Formula	Space group	Functional	Enthalpy of formation [eV atom⁻¹]
CaLaNiO₄	I4mm	r2SCAN+U	-2.67